At the DD-r2SCAN + one-dimensional multiphonon theory with HSE06 coupling level, P on S's site in zinc-blende ZnS (F-43m) (net spin 0 μB at charge +3 and 1 μB at charge +2) (remark: it has rearranged away from the named sites; one charge is never the lowest (negative U); one vibration describes it poorly; from an extrapolated curve; other routes probably dominate; such values missed their lab check badly, and real capture can be far faster) shows an electron-capture cross section of the +3 charge state at 300 K, direct multiphonon process of 4.5e-22 cm².